Relaxed structures from a DFT study of B at the Σ11 (113)[1-10] symmetric tilt grain boundary in bcc W

They can include metastable forms and reference structures, such as a clean host or a free molecule. Learned potentials proposed many of the starting structures, and made any amorphous part.

A periodic cell (BW168), relaxed in r2SCAN with the first 21 atoms held:
169
Lattice="6.7224 7.4319 0 -6.7224 7.4319 0 0 0 27.399" pbc="T T T"
W -1.12 1.728 0.201
W -3.361 9.16 0.201
W 1.12 9.16 0.201
W -3.361 6.436 1.223
W 1.12 6.436 1.223
W 5.602 6.436 1.223
W -3.361 3.715 1.437
W 1.12 3.715 1.437
W -1.12 11.147 1.437
W 1.12 3.668 25.863
W -1.12 11.1 25.863
W 3.361 11.1 25.863
W -3.361 6.423 26.009
W 1.12 6.423 26.009
W 5.602 6.423 26.009
W -5.602 7.181 27.308
W -1.12 7.181 27.308
W 3.361 7.181 27.308
W -1.12 4.409 27.354
W 3.361 4.409 27.354
W 1.12 11.841 27.354
W -5.602 8.531 2.069
W -1.12 8.532 2.068
W 3.361 8.531 2.069
W -1.121 5.731 2.522
W 3.36 5.732 2.522
W 1.12 13.164 2.522
W -1.121 3.059 2.872
W -3.362 10.491 2.872
W 1.12 10.491 2.874
W -3.361 7.813 3.455
W 1.12 7.813 3.456
W 5.601 7.813 3.455
W -3.362 5.057 3.926
W 1.12 5.057 3.928
W -1.122 12.489 3.926
W 1.12 2.399 4.371
W -1.12 9.83 4.374
W 3.361 9.831 4.374
W -5.603 7.111 4.875
W -1.121 7.111 4.877
W 3.361 7.111 4.878
W -1.121 4.405 5.338
W 3.36 4.405 5.338
W 1.12 11.837 5.335
W -1.121 1.727 5.811
W -3.362 9.159 5.811
W 1.12 9.158 5.813
W -3.361 6.445 6.286
W 1.12 6.444 6.287
W 5.601 6.445 6.286
W -3.361 3.741 6.775
W 1.12 3.742 6.777
W -1.121 11.173 6.775
W -5.602 8.476 7.251
W -1.119 8.474 7.256
W 3.359 8.474 7.256
W -1.119 5.757 7.735
W 3.358 5.757 7.736
W 1.12 13.191 7.731
W -1.121 3.079 8.212
W -3.36 10.512 8.212
W 1.121 10.514 8.208
W -3.358 7.81 8.66
W 1.12 7.808 8.667
W 5.598 7.81 8.66
W -3.362 5.087 9.168
W 1.12 5.081 9.173
W -1.121 12.519 9.168
W 1.121 2.424 9.628
W -1.119 9.866 9.631
W 3.362 9.867 9.632
W -5.603 7.107 10.066
W -1.12 7.102 10.078
W 3.359 7.102 10.078
W -1.12 4.423 10.704
W 3.361 4.423 10.705
W 1.12 11.868 10.708
W -1.114 1.749 11.031
W -3.367 9.181 11.031
W 1.121 9.202 11.022
W -3.362 6.374 11.438
W 5.601 6.374 11.438
W 1.119 6.396 11.457
W -3.363 3.774 12.149
W -1.118 11.205 12.149
W 1.12 3.762 12.151
W -5.602 8.416 12.313
W -1.119 8.459 12.311
W 3.361 8.459 12.312
W -1.156 2.95 13.633
B 1.121 5.53 13.63
W -3.343 7.671 13.619
W 5.587 7.672 13.618
W 1.121 7.783 13.624
W -3.324 10.382 13.632
W 1.122 10.5 13.647
W 3.344 5.65 13.659
W -1.104 5.651 13.664
W 1.121 13.153 13.887
W -5.601 8.43 14.918
W -1.121 8.443 14.937
W 3.364 8.441 14.937
W -3.353 3.744 15.126
W 1.121 3.762 15.112
W -1.127 11.176 15.127
W -3.355 6.355 15.797
W 1.121 6.384 15.8
W 5.598 6.355 15.796
W -1.111 1.724 16.223
W -3.369 9.156 16.223
W 1.121 9.176 16.231
W -1.117 4.4 16.559
W 3.359 4.4 16.559
W 1.121 11.83 16.571
W -5.602 7.074 17.161
W -1.12 7.074 17.171
W 3.361 7.074 17.171
W 1.122 2.393 17.625
W -1.122 9.831 17.628
W 3.365 9.83 17.629
W 1.12 5.049 18.08
W -3.362 5.053 18.079
W -1.12 12.485 18.08
W -3.362 7.774 18.59
W 1.121 7.775 18.589
W 5.603 7.774 18.59
W -1.119 3.044 19.043
W -3.361 10.476 19.043
W 1.121 10.48 19.046
W -1.12 5.721 19.518
W 3.36 5.721 19.518
W 1.12 13.154 19.517
W -5.602 8.436 19.992
W -1.12 8.435 19.992
W 3.361 8.435 19.992
W 1.121 3.705 20.479
W -1.121 11.137 20.48
W 3.363 11.137 20.48
W -3.362 6.403 20.96
W 1.121 6.403 20.962
W 5.603 6.403 20.96
W -1.119 1.689 21.441
W -3.361 9.121 21.441
W 1.122 9.121 21.441
W -1.12 4.363 21.919
W 3.362 4.363 21.919
W 1.12 11.797 21.92
W -5.602 7.064 22.367
W -1.121 7.064 22.367
W 3.362 7.064 22.367
W 1.121 2.354 22.874
W -1.119 9.787 22.874
W 3.362 9.788 22.874
W -3.362 5.005 23.338
W 1.119 5.005 23.337
W -1.121 12.437 23.338
W -3.36 7.77 23.777
W 1.121 7.77 23.776
W 5.602 7.77 23.777
W -1.121 3.012 24.422
W -3.361 10.445 24.422
W 1.121 10.445 24.423
W -1.12 5.683 24.736
W 3.362 5.684 24.736
W 1.121 13.116 24.736
W -5.603 8.499 25.147
W -1.121 8.499 25.147
W 3.36 8.499 25.147

A periodic cell (BW168), relaxed in r2SCAN with the first 21 atoms held:
169
Lattice="6.7224 7.4319 0 -6.7224 7.4319 0 0 0 27.399" pbc="T T T"
W -1.12 1.728 0.201
W -3.361 9.16 0.201
W 1.12 9.16 0.201
W -3.361 6.436 1.223
W 1.12 6.436 1.223
W 5.602 6.436 1.223
W -3.361 3.715 1.437
W 1.12 3.715 1.437
W -1.12 11.147 1.437
W 1.12 3.668 25.863
W -1.12 11.1 25.863
W 3.361 11.1 25.863
W -3.361 6.423 26.009
W 1.12 6.423 26.009
W 5.602 6.423 26.009
W -5.602 7.181 27.308
W -1.12 7.181 27.308
W 3.361 7.181 27.308
W -1.12 4.409 27.354
W 3.361 4.409 27.354
W 1.12 11.841 27.354
W -5.602 8.533 2.067
W -1.121 8.534 2.065
W 3.362 8.533 2.067
W -1.122 5.734 2.521
W 3.361 5.735 2.522
W 1.119 13.167 2.522
W -1.121 3.063 2.869
W -3.362 10.496 2.872
W 1.12 10.495 2.872
W -3.362 7.819 3.452
W 1.12 7.819 3.452
W 5.602 7.818 3.454
W -3.363 5.063 3.924
W 1.119 5.063 3.924
W -1.122 12.496 3.926
W 1.119 2.405 4.37
W -1.121 9.839 4.368
W 3.36 9.836 4.37
W -5.603 7.118 4.875
W -1.121 7.12 4.871
W 3.362 7.118 4.874
W -1.122 4.41 5.332
W 3.359 4.413 5.336
W 1.12 11.845 5.336
W -1.121 1.733 5.808
W -3.363 9.168 5.808
W 1.121 9.168 5.808
W -3.364 6.457 6.281
W 1.121 6.456 6.281
W 5.601 6.453 6.286
W -3.362 3.751 6.772
W 1.119 3.751 6.771
W -1.121 11.184 6.774
W -1.121 8.498 7.235
W -5.607 8.487 7.251
W 3.365 8.487 7.251
W -1.121 5.767 7.711
W 3.361 5.77 7.734
W 1.118 13.201 7.734
W -1.12 3.089 8.212
W -3.364 10.528 8.211
W 1.123 10.527 8.211
W -3.376 7.831 8.655
W 1.133 7.831 8.656
W 5.601 7.821 8.665
W -3.361 5.103 9.163
W 1.118 5.103 9.163
W -1.122 12.534 9.168
W 1.116 2.448 9.632
W -1.12 9.893 9.64
W 3.367 9.88 9.631
W -1.122 7.173 9.97
W -5.602 7.113 10.075
W 3.359 7.113 10.074
W -1.121 4.435 10.672
W 3.356 4.44 10.722
W 1.124 11.87 10.722
W -1.12 1.75 11.04
W -3.366 9.206 11.028
W 1.126 9.205 11.028
W 5.601 6.378 11.444
W -3.363 6.391 11.458
W 1.119 6.391 11.459
B -1.123 6.258 11.982
W -3.369 3.761 12.168
W 1.129 3.761 12.17
W -1.121 11.217 12.163
W -1.121 8.45 12.329
W -5.61 8.466 12.312
W 3.37 8.465 12.312
W -3.396 7.727 13.626
W 1.157 7.728 13.626
W 5.604 7.658 13.624
W -1.119 2.978 13.68
W -3.366 10.465 13.655
W 1.128 10.466 13.654
W 3.327 5.706 13.828
W 1.156 13.137 13.804
W -1.118 5.673 14.052
W -5.601 8.429 14.936
W -1.12 8.45 14.943
W 3.362 8.428 14.935
W -1.118 11.167 15.127
W -3.364 3.72 15.151
W 1.125 3.719 15.152
W -3.366 6.342 15.775
W 1.125 6.342 15.774
W 5.603 6.339 15.793
W -1.12 1.699 16.24
W -3.361 9.142 16.239
W 1.121 9.143 16.239
W -1.12 4.365 16.607
W 3.364 4.381 16.577
W 1.119 11.813 16.576
W -1.12 7.048 17.168
W -5.601 7.055 17.169
W 3.36 7.055 17.169
W 1.122 2.377 17.638
W -1.119 9.811 17.633
W 3.362 9.808 17.638
W -3.362 5.036 18.086
W 1.121 5.036 18.086
W -1.121 12.468 18.082
W -3.359 7.755 18.589
W 1.119 7.755 18.588
W 5.602 7.755 18.594
W -3.359 10.462 19.05
W 1.119 10.462 19.05
W -1.12 3.027 19.053
W -1.121 5.708 19.525
W 3.361 5.707 19.523
W 1.12 13.139 19.523
W -5.601 8.42 19.998
W -1.12 8.421 19.995
W 3.359 8.42 19.998
W 1.121 3.692 20.485
W -1.12 11.124 20.484
W 3.361 11.124 20.485
W -3.361 6.391 20.964
W 1.12 6.391 20.965
W 5.602 6.389 20.964
W -1.119 1.677 21.445
W -3.36 9.11 21.443
W 1.121 9.11 21.443
W -1.12 4.353 21.924
W 3.361 4.354 21.924
W 1.12 11.786 21.924
W -5.602 7.055 22.37
W -1.12 7.056 22.371
W 3.361 7.055 22.37
W 1.122 2.347 22.876
W -1.12 9.779 22.875
W 3.362 9.779 22.876
W -3.362 4.998 23.341
W 1.119 4.998 23.341
W -1.122 12.43 23.341
W -3.361 7.764 23.777
W 1.121 7.764 23.777
W 5.602 7.764 23.777
W -1.12 3.008 24.426
W -3.361 10.44 24.425
W 1.12 10.44 24.425
W -1.12 5.681 24.737
W 3.362 5.68 24.738
W 1.12 13.112 24.738
W -5.603 8.496 25.148
W -1.121 8.497 25.149
W 3.36 8.496 25.148

A periodic cell (BW168), relaxed in r2SCAN with the first 21 atoms held:
169
Lattice="6.7224 7.4319 0 -6.7224 7.4319 0 0 0 27.399" pbc="T T T"
W -1.12 1.728 0.201
W -3.361 9.16 0.201
W 1.12 9.16 0.201
W -3.361 6.436 1.223
W 1.12 6.436 1.223
W 5.602 6.436 1.223
W -3.361 3.715 1.437
W 1.12 3.715 1.437
W -1.12 11.147 1.437
W 1.12 3.668 25.863
W -1.12 11.1 25.863
W 3.361 11.1 25.863
W -3.361 6.423 26.009
W 1.12 6.423 26.009
W 5.602 6.423 26.009
W -5.602 7.181 27.308
W -1.12 7.181 27.308
W 3.361 7.181 27.308
W -1.12 4.409 27.354
W 3.361 4.409 27.354
W 1.12 11.841 27.354
W -5.601 8.529 2.068
W -1.12 8.529 2.066
W 3.361 8.529 2.067
W -1.121 5.729 2.521
W 3.36 5.729 2.519
W 1.12 13.161 2.52
W -1.12 3.056 2.867
W -3.361 10.488 2.87
W 1.12 10.488 2.87
W -3.361 7.809 3.453
W 1.121 7.809 3.453
W 5.602 7.809 3.453
W -3.361 5.052 3.924
W 1.119 5.053 3.924
W -1.121 12.484 3.923
W 1.12 2.394 4.369
W -1.12 9.824 4.371
W 3.361 9.826 4.369
W -5.601 7.105 4.872
W -1.12 7.106 4.872
W 3.361 7.105 4.872
W -1.121 4.399 5.333
W 3.361 4.398 5.331
W 1.12 11.83 5.332
W -1.12 1.719 5.805
W -3.36 9.15 5.809
W 1.12 9.15 5.809
W -3.36 6.437 6.283
W 1.119 6.436 6.283
W 5.602 6.436 6.28
W -3.362 3.732 6.77
W 1.121 3.732 6.77
W -1.121 11.164 6.769
W -5.598 8.466 7.246
W 3.358 8.466 7.246
W -1.12 8.463 7.253
W -1.12 5.749 7.729
W 3.36 5.747 7.725
W 1.121 13.179 7.725
W -1.12 3.068 8.201
W -3.358 10.502 8.204
W 1.119 10.502 8.204
W -3.356 7.796 8.662
W 1.115 7.796 8.662
W 5.602 7.798 8.651
W -3.363 5.075 9.164
W 1.123 5.075 9.164
W -1.12 12.506 9.161
W 1.125 2.416 9.619
W 3.359 9.848 9.619
W -1.119 9.854 9.628
W -5.602 7.093 10.059
W -1.121 7.081 10.086
W 3.36 7.093 10.059
W -1.12 4.392 10.654
W 3.365 4.42 10.701
W 1.116 11.851 10.701
W -1.12 1.73 11.016
W -3.358 9.173 11.014
W 1.119 9.172 11.014
W 5.602 6.366 11.429
W -3.376 6.366 11.462
W 1.134 6.365 11.462
W -3.374 3.742 12.119
W 1.134 3.741 12.12
W -1.12 11.204 12.154
W -5.599 8.427 12.301
W 3.359 8.428 12.301
W -1.12 8.476 12.312
W -1.12 5.683 13.195
W -1.118 2.979 13.584
W -3.394 7.729 13.614
W 1.157 7.727 13.614
W 5.603 7.657 13.603
W -3.365 10.471 13.633
W 1.128 10.471 13.634
W 3.328 5.714 13.839
W 1.155 13.146 13.839
W -1.119 8.421 14.928
W -5.61 8.462 14.924
W 3.372 8.462 14.924
W -3.357 3.743 15.107
W 1.119 3.742 15.107
W -1.119 11.181 15.121
B -1.12 6.222 15.274
W -3.352 6.374 15.791
W 1.113 6.373 15.791
W 5.603 6.355 15.782
W -1.12 1.72 16.216
W -3.367 9.176 16.225
W 1.128 9.177 16.224
W -1.12 4.407 16.6
W 3.356 4.404 16.559
W 1.128 11.835 16.559
W -5.601 7.077 17.159
W 3.36 7.077 17.158
W -1.121 7.139 17.285
W 1.115 2.409 17.626
W 3.37 9.84 17.626
W -1.119 9.852 17.625
W -3.361 5.064 18.09
W 1.119 5.064 18.09
W -1.121 12.497 18.078
W -3.378 7.792 18.599
W 1.138 7.792 18.599
W 5.602 7.779 18.583
W -1.12 3.049 19.045
W -3.364 10.49 19.044
W 1.124 10.49 19.044
W -1.121 5.726 19.546
W 3.364 5.73 19.516
W 1.117 13.162 19.517
W -5.607 8.443 19.994
W 3.367 8.443 19.994
W -1.12 8.456 20.015
W 1.121 3.711 20.486
W -1.12 11.145 20.481
W 3.361 11.143 20.486
W -3.364 6.411 20.968
W 1.123 6.411 20.968
W 5.602 6.409 20.96
W -1.12 1.693 21.444
W -3.362 9.129 21.446
W 1.123 9.129 21.446
W -1.121 4.366 21.926
W 3.361 4.37 21.92
W 1.121 11.803 21.92
W -5.604 7.07 22.37
W -1.12 7.071 22.374
W 3.363 7.07 22.369
W 1.121 2.359 22.877
W -1.119 9.794 22.881
W 3.362 9.791 22.877
W -3.363 5.009 23.342
W 1.12 5.01 23.342
W -1.122 12.442 23.338
W -3.361 7.775 23.78
W 1.121 7.775 23.78
W 5.603 7.774 23.778
W -1.121 3.015 24.425
W -3.362 10.448 24.424
W 1.12 10.448 24.424
W -1.12 5.686 24.738
W 3.362 5.687 24.736
W 1.121 13.118 24.737
W -5.604 8.501 25.149
W 3.36 8.501 25.149
W -1.122 8.502 25.151

A periodic cell (BW167), relaxed in r2SCAN with the first 21 atoms held:
168
Lattice="6.7224 7.4319 0 -6.7224 7.4319 0 0 0 27.399" pbc="T T T"
W -1.12 1.728 0.201
W -3.361 9.16 0.201
W 1.12 9.16 0.201
W -3.361 6.436 1.223
W 1.12 6.436 1.223
W 5.602 6.436 1.223
W -3.361 3.715 1.437
W 1.12 3.715 1.437
W -1.12 11.147 1.437
W 1.12 3.668 25.863
W -1.12 11.1 25.863
W 3.361 11.1 25.863
W -3.361 6.423 26.009
W 1.12 6.423 26.009
W 5.602 6.423 26.009
W -5.602 7.181 27.308
W -1.12 7.181 27.308
W 3.361 7.181 27.308
W -1.12 4.409 27.354
W 3.361 4.409 27.354
W 1.12 11.841 27.354
W -5.602 8.532 2.08
W -1.121 8.532 2.08
W 3.361 8.533 2.08
W -1.122 5.736 2.535
W 3.36 5.735 2.534
W 1.12 13.168 2.535
W -1.122 3.065 2.887
W -3.362 10.496 2.889
W 1.12 10.497 2.887
W -3.362 7.817 3.473
W 1.119 7.818 3.469
W 5.602 7.818 3.469
W -3.363 5.067 3.948
W 1.118 5.064 3.945
W -1.121 12.496 3.944
W 1.12 2.405 4.393
W -1.122 9.837 4.393
W 3.361 9.84 4.392
W -5.602 7.119 4.904
W -1.123 7.12 4.904
W 3.361 7.12 4.897
W -1.123 4.417 5.366
W 3.36 4.413 5.362
W 1.121 11.849 5.366
W -1.121 1.737 5.838
W -3.363 9.165 5.847
W 1.119 9.169 5.838
W -3.362 6.458 6.328
W 1.115 6.457 6.312
W 5.605 6.456 6.313
W -3.363 3.762 6.813
W 1.118 3.752 6.806
W -1.121 11.184 6.806
W -5.599 8.487 7.291
W -1.125 8.487 7.29
W 3.36 8.493 7.279
W -1.132 5.774 7.783
W 3.36 5.772 7.757
W 1.129 13.206 7.783
W -1.123 3.1 8.245
W 1.122 10.532 8.246
W -3.362 10.521 8.259
W -3.363 7.821 8.734
W 1.108 7.826 8.693
W 5.612 7.826 8.694
W 1.115 5.101 9.194
W -1.118 12.533 9.195
W -3.363 5.118 9.261
W 1.123 2.448 9.68
W -1.123 9.88 9.681
W 3.361 9.894 9.659
W -5.577 7.11 10.14
W -1.149 7.11 10.14
W 3.36 7.125 10.087
W 3.36 4.452 10.737
W -1.135 4.459 10.757
W 1.132 11.89 10.756
W -1.115 1.776 11.051
W -3.362 9.189 11.107
W 1.113 9.207 11.052
W 1.121 6.394 11.46
W 5.598 6.393 11.46
W -3.365 6.468 11.834
W -3.362 3.801 12.197
W 1.122 3.8 12.177
W -1.124 11.231 12.177
W 3.36 8.463 12.315
W -5.556 8.456 12.354
W -1.169 8.454 12.353
W -1.116 3.033 13.646
W 1.107 7.728 13.606
W 5.613 7.726 13.606
B -3.363 8.134 13.616
W -3.362 10.468 13.644
W 1.118 10.465 13.645
W -1.179 5.732 13.828
W 1.183 13.167 13.824
W 3.361 5.737 13.901
W -5.562 8.409 14.884
W -1.163 8.409 14.883
W 3.361 8.432 14.915
W -3.361 3.72 15.102
W 1.117 3.73 15.109
W -1.116 11.162 15.11
W -3.363 6.381 15.422
W 1.116 6.34 15.745
W 5.606 6.34 15.747
W -3.362 9.113 16.133
W -1.113 1.704 16.205
W 1.112 9.136 16.205
W -1.134 4.386 16.529
W 3.361 4.376 16.55
W 1.134 11.818 16.53
W -5.578 7.042 17.098
W -1.147 7.042 17.098
W 3.36 7.054 17.136
W 1.121 2.374 17.583
W -1.121 9.806 17.583
W 3.361 9.816 17.607
W -3.362 5.045 18.006
W 1.117 5.034 18.047
W -1.119 12.466 18.047
W -3.362 7.749 18.511
W 1.111 7.753 18.55
W 5.61 7.753 18.55
W -1.123 3.031 19.011
W -3.361 10.454 18.991
W 1.121 10.463 19.011
W -1.128 5.71 19.47
W 3.36 5.708 19.489
W 1.126 13.142 19.471
W -5.599 8.419 19.954
W -1.125 8.419 19.955
W 3.36 8.422 19.965
W 1.12 3.691 20.448
W -1.121 11.123 20.449
W 3.36 11.13 20.448
W -3.362 6.39 20.92
W 1.117 6.389 20.931
W 5.604 6.389 20.93
W -1.12 1.676 21.411
W -3.361 9.104 21.404
W 1.12 9.108 21.411
W -1.122 4.354 21.892
W 3.361 4.351 21.892
W 1.121 11.787 21.892
W -5.602 7.053 22.34
W -1.121 7.053 22.34
W 3.361 7.053 22.346
W 1.122 2.343 22.852
W -1.121 9.776 22.852
W 3.362 9.778 22.854
W -3.363 5 23.317
W 1.118 4.997 23.319
W -1.122 12.429 23.319
W -3.361 7.759 23.754
W 1.119 7.76 23.759
W 5.604 7.76 23.758
W -1.121 3.007 24.407
W -3.362 10.439 24.406
W 1.12 10.439 24.407
W -1.12 5.679 24.723
W 3.362 5.679 24.723
W 1.121 13.111 24.723
W -5.602 8.493 25.133
W -1.122 8.493 25.134
W 3.36 8.494 25.135

A periodic cell (W168), relaxed in r2SCAN with the first 21 atoms held:
168
Lattice="6.7224 7.4319 0 -6.7224 7.4319 0 0 0 27.399" pbc="T T T"
W -1.12 1.728 0.201
W -3.361 9.16 0.201
W 1.12 9.16 0.201
W -3.361 6.436 1.223
W 1.12 6.436 1.223
W 5.602 6.436 1.223
W -3.361 3.715 1.437
W 1.12 3.715 1.437
W -1.12 11.147 1.437
W 1.12 3.668 25.863
W -1.12 11.1 25.863
W 3.361 11.1 25.863
W -3.361 6.423 26.009
W 1.12 6.423 26.009
W 5.602 6.423 26.009
W -5.602 7.181 27.308
W -1.12 7.181 27.308
W 3.361 7.181 27.308
W -1.12 4.409 27.354
W 3.361 4.409 27.354
W 1.12 11.841 27.354
W -5.602 8.532 2.07
W -1.12 8.532 2.07
W 3.361 8.532 2.07
W -1.122 5.734 2.524
W 3.36 5.734 2.523
W 1.119 13.166 2.524
W -1.121 3.062 2.875
W -3.362 10.494 2.875
W 1.12 10.494 2.875
W -3.361 7.817 3.457
W 1.12 7.817 3.456
W 5.602 7.817 3.457
W -3.362 5.061 3.929
W 1.119 5.061 3.929
W -1.121 12.493 3.929
W 1.12 2.403 4.375
W -1.121 9.835 4.375
W 3.361 9.835 4.375
W -5.602 7.116 4.881
W -1.121 7.116 4.88
W 3.361 7.116 4.88
W -1.121 4.41 5.341
W 3.36 4.41 5.34
W 1.12 11.842 5.341
W -1.121 1.732 5.815
W -3.362 9.164 5.815
W 1.12 9.164 5.815
W -3.362 6.452 6.289
W 1.12 6.452 6.289
W 5.601 6.452 6.289
W -3.362 3.748 6.779
W 1.12 3.748 6.779
W -1.121 11.18 6.779
W -5.602 8.483 7.258
W -1.121 8.483 7.257
W 3.361 8.483 7.257
W -1.121 5.764 7.738
W 3.361 5.764 7.738
W 1.12 13.196 7.738
W -1.12 3.088 8.217
W -3.361 10.52 8.217
W 1.121 10.52 8.217
W -3.362 7.819 8.666
W 1.12 7.819 8.666
W 5.601 7.819 8.666
W -3.362 5.096 9.172
W 1.119 5.096 9.172
W -1.121 12.528 9.172
W 1.121 2.445 9.638
W -1.119 9.877 9.638
W 3.362 9.877 9.638
W -5.603 7.111 10.075
W -1.121 7.11 10.074
W 3.36 7.11 10.074
W -1.121 4.436 10.723
W 3.361 4.436 10.723
W 1.12 11.868 10.723
W -1.12 1.763 11.035
W -3.361 9.195 11.035
W 1.121 9.195 11.034
W -3.362 6.38 11.449
W 1.119 6.381 11.449
W 5.601 6.38 11.449
W -3.362 3.778 12.165
W 1.12 3.778 12.166
W -1.121 11.209 12.165
W -5.602 8.454 12.31
W -1.12 8.453 12.309
W 3.361 8.453 12.309
W -3.361 7.701 13.609
W 1.121 7.702 13.609
W 5.603 7.701 13.609
W -1.119 3.039 13.654
W -3.359 10.471 13.654
W 1.122 10.471 13.654
W -1.12 5.719 13.903
W 3.362 5.719 13.903
W 1.122 13.15 13.898
W -5.602 8.442 14.923
W -1.12 8.441 14.923
W 3.362 8.441 14.923
W -3.36 3.731 15.136
W 1.122 3.731 15.135
W -1.119 11.163 15.136
W -3.361 6.346 15.769
W 1.121 6.346 15.769
W 5.603 6.346 15.769
W -1.12 1.713 16.223
W -3.361 9.145 16.223
W 1.121 9.145 16.223
W -1.12 4.384 16.575
W 3.362 4.384 16.575
W 1.121 11.816 16.574
W -5.602 7.06 17.155
W -1.121 7.06 17.156
W 3.361 7.06 17.156
W 1.122 2.384 17.628
W -1.119 9.816 17.628
W 3.362 9.816 17.628
W -3.362 5.042 18.074
W 1.12 5.042 18.074
W -1.121 12.474 18.074
W -3.361 7.761 18.58
W 1.121 7.761 18.58
W 5.602 7.761 18.58
W -1.12 3.035 19.04
W -3.361 10.467 19.04
W 1.121 10.467 19.04
W -1.121 5.713 19.514
W 3.361 5.713 19.514
W 1.12 13.145 19.514
W -5.602 8.425 19.988
W -1.121 8.425 19.988
W 3.361 8.425 19.988
W 1.121 3.697 20.478
W -1.12 11.129 20.478
W 3.362 11.129 20.478
W -3.361 6.394 20.956
W 1.121 6.394 20.956
W 5.602 6.394 20.956
W -1.119 1.681 21.437
W -3.36 9.113 21.437
W 1.121 9.113 21.437
W -1.12 4.357 21.916
W 3.361 4.357 21.917
W 1.12 11.789 21.916
W -5.602 7.058 22.364
W -1.12 7.058 22.365
W 3.361 7.058 22.365
W 1.121 2.349 22.871
W -1.119 9.781 22.871
W 3.362 9.781 22.871
W -3.363 5.001 23.337
W 1.119 5 23.337
W -1.122 12.432 23.337
W -3.361 7.766 23.773
W 1.121 7.765 23.773
W 5.603 7.766 23.773
W -1.121 3.009 24.422
W -3.361 10.441 24.422
W 1.12 10.441 24.422
W -1.12 5.681 24.734
W 3.362 5.681 24.735
W 1.121 13.113 24.734
W -5.603 8.497 25.146
W -1.122 8.497 25.146
W 3.36 8.497 25.146

A slab (BW168), relaxed in r2SCAN with the first 21 atoms held:
169
Lattice="6.7224 7.4319 0 -6.7224 7.4319 0 0 0 39.17" pbc="T T F"
W 1.121 3.664 18.841
W -1.119 11.096 18.841
W 3.362 11.096 18.841
W -3.36 6.414 18.988
W 1.121 6.414 18.988
W 5.603 6.414 18.988
W -1.119 4.424 20.33
W 3.362 4.424 20.33
W -5.601 7.197 20.283
W -1.119 7.197 20.283
W 3.362 7.197 20.283
W 1.121 11.856 20.33
W -1.119 1.74 20.555
W -3.36 9.172 20.555
W 1.121 9.172 20.555
W -3.36 6.46 21.599
W 1.121 6.46 21.599
W 5.603 6.46 21.599
W -3.36 3.738 21.802
W 1.121 3.738 21.802
W -1.119 11.17 21.802
W 1.119 7.611 6.505
W -3.345 7.705 6.49
W 5.586 7.707 6.49
B 1.12 5.372 6.618
W -1.112 2.928 6.912
W -3.37 10.358 6.911
W 1.12 10.406 6.923
W -1.045 5.675 7.273
W 3.285 5.674 7.273
W 1.119 13.09 7.337
W -5.603 8.371 7.691
W -1.121 8.395 7.699
W 3.36 8.395 7.699
W -1.142 11.122 8.142
W 3.382 11.123 8.142
W 1.121 3.672 8.167
W -3.359 6.398 8.647
W 5.599 6.398 8.646
W 1.12 6.424 8.743
W 1.121 9.154 9.143
W -1.115 1.696 9.159
W -3.366 9.128 9.159
W -1.117 4.401 9.634
W 3.357 4.401 9.634
W 1.12 11.833 9.629
W -5.603 7.088 10.113
W -1.131 7.091 10.117
W 3.371 7.091 10.116
W 1.12 2.343 10.586
W -1.124 9.79 10.568
W 3.364 9.79 10.568
W -3.361 5.042 11.062
W 1.12 5.029 11.074
W -1.121 12.474 11.062
W -3.359 7.742 11.547
W 5.598 7.742 11.547
W 1.12 7.751 11.557
W -1.123 3.015 12.025
W -3.36 10.447 12.026
W 1.12 10.452 12.022
W -1.121 5.717 12.505
W 3.36 5.716 12.505
W 1.12 13.146 12.499
W -5.602 8.42 12.967
W -1.121 8.424 12.968
W 3.361 8.424 12.968
W 1.12 3.69 13.447
W -1.12 11.122 13.443
W 3.361 11.122 13.443
W -3.362 6.391 13.924
W 1.12 6.392 13.926
W 5.601 6.391 13.924
W -1.12 1.677 14.41
W -3.362 9.109 14.41
W 1.12 9.111 14.411
W -1.121 4.355 14.892
W 3.361 4.355 14.893
W 1.12 11.788 14.892
W -5.602 7.055 15.342
W -1.122 7.058 15.342
W 3.361 7.058 15.342
W 1.12 2.344 15.847
W -1.12 9.778 15.847
W 3.361 9.777 15.847
W -3.362 4.992 16.309
W 1.119 4.993 16.311
W -1.12 12.424 16.309
W -3.361 7.755 16.747
W 1.12 7.756 16.747
W 5.602 7.755 16.747
W -1.12 3.001 17.402
W -3.36 10.434 17.402
W 1.121 10.433 17.402
W -1.121 5.677 17.714
W 3.362 5.677 17.714
W 1.121 13.109 17.714
W -5.602 8.495 18.119
W -1.12 8.495 18.118
W 3.361 8.495 18.118
W -5.601 8.552 22.445
W -1.12 8.552 22.444
W 3.362 8.552 22.444
W -1.12 5.755 22.9
W 3.361 5.755 22.9
W 1.121 13.187 22.9
W -1.12 3.084 23.246
W -3.361 10.516 23.246
W 1.121 10.516 23.246
W -3.361 7.844 23.83
W 1.121 7.844 23.831
W 5.603 7.843 23.83
W -3.361 5.089 24.305
W 1.12 5.089 24.305
W -1.121 12.521 24.305
W 1.121 2.431 24.748
W -1.119 9.863 24.748
W 3.362 9.863 24.748
W -5.602 7.145 25.258
W -1.12 7.145 25.258
W 3.361 7.145 25.258
W -1.12 4.437 25.719
W 3.361 4.437 25.719
W 1.121 11.869 25.719
W -1.12 1.759 26.189
W -3.361 9.191 26.189
W 1.121 9.191 26.189
W -3.361 6.479 26.658
W 1.121 6.479 26.658
W 5.602 6.479 26.658
W -3.361 3.775 27.145
W 1.12 3.775 27.145
W -1.12 11.207 27.145
W -5.602 8.502 27.627
W -1.12 8.502 27.626
W 3.361 8.502 27.626
W -1.12 5.801 28.105
W 3.361 5.801 28.105
W 1.12 13.233 28.105
W -1.12 3.119 28.589
W -3.361 10.551 28.589
W 1.121 10.551 28.589
W -3.361 7.858 29.047
W 1.12 7.858 29.047
W 5.602 7.858 29.047
W -3.361 5.166 29.536
W 1.12 5.166 29.536
W -1.121 12.598 29.536
W 1.121 2.466 30.005
W -1.12 9.898 30.005
W 3.362 9.898 30.005
W -5.602 7.162 30.524
W -1.121 7.162 30.524
W 3.361 7.162 30.524
W -1.12 4.444 31.016
W 3.362 4.444 31.016
W 1.121 11.876 31.016
W -1.12 1.723 31.465
W -3.361 9.155 31.465
W 1.121 9.155 31.465
W -3.361 6.416 31.831
W 1.121 6.417 31.831
W 5.602 6.416 31.831
W 1.12 3.702 32.238
W -1.121 11.134 32.238
W 3.361 11.134 32.238
W -5.602 8.481 32.672
W -1.12 8.481 32.672
W 3.362 8.48 32.672
